Simulation summary

[LDA] ZnRuNb (P6₃/mmc): atomic volume = 14 Å³ per atom
[MACE-MPA-0 (machine-learned potential)] germanium diphosphide (Pa3̄): atomic volume = 18 Å³ per atom
[BLYP] In₈AgCuAu₂ (I4/mmm): atomic volume = 27 Å³ per atom
[PBEsol+D3(BJ)] ordered AlP₀.₇₅As₀.₂₅ (P3m1): atomic volume = 21 Å³ per atom